{"compound": "hexagonal La2O3", "space_group": "P-3m1", "method": "DFT (PBEsol)", "RMS radius of the self-trapped hole [angstrom]": 2.0, "hole self-trapping energy EST (polaron equations) [eV]": 0.39}